DFT results

TiSi₅N₈ (I4̄), pressure: 3 GPa by HSE06 → calculated E_g 4.30 eV